titanium disilicide in #70, freestanding 1.24 nm (010) film, with a the shortest axis and c the longest, 18 atomic layers, both faces Si-terminated and cut 0.72 Å above the next Ti layer, with 4.9 H atoms/nm² adsorbed in an ordered layer on the top face, 300 K, current along [10-1] by PBEsol on rescaled r2SCAN geometries (remark: not checked against measurements) => ballistic conductance per width (Fermi level shifted by -0.2 eV) 6.74 G₀/nm, ballistic conductance per width (Fermi level shifted by -0.1 eV) 5.94 G₀/nm, ballistic conductance per width (Fermi level shifted by +0.1 eV) 6.06 G₀/nm, ballistic conductance per width (Fermi level shifted by +0.2 eV) 5.81 G₀/nm
elementary step CH3OH* → CH3O* + H* on Mo(321) precovered with 2.4 cyclopentadienyl groups per nm², 1.67 nm² cell by harmonic transition-state theory on RPBE//rev-vdW-DF2 (remark: the layer has a lower arrangement that the search missed) => log10 of the backward rate constant in s⁻¹ (300 °C, per site at unit coverages) -2.4
amorphous gallium zinc oxide with an atomic Ga:Zn ratio of 5:1, H atom (neighbours Zn at 1.70 Å (which has 3 O), Ga at 1.73 Å (4 O); nearest O at 2.35 and 2.50 Å) at interstitial H (charge -1; as H on metal; nearest metals Zn at 1.7 Å, Ga at 1.7 Å, Ga at 2.6 Å, Ga at 2.6 Å and Ga at 3.3 Å) by HSE06 on r2SCAN geometries (remark: such values missed their lab check, which had only other elements; a learned potential made the glass; usually not the lowest form at this charge) => quadrupole coupling C_Q of ²H 0.057 MHz, field-gradient asymmetry η 0.42
gas-phase dissociative electron attachment e⁻ + SbMe2(OSiMe3) → SbMe2 + OSiMe3⁻ by ωB97M-V//ωB97X-D3(BJ) (remark: not checked against measurements) => thermochemical threshold energy at 0 K 0.80 eV